DFT results

Sc2S2Se (space group Immm) by PET-OMat-S+D3(BJ) (machine-learned potential) → volume 22 Å³ per atom